At the DFT-HSE06 level, the (001) facet of AgCsTeS$_{3}$ [#14] (8.2 Å film) shows a computed smallest valence-to-conduction band gap at the same k-point of 3.142 eV.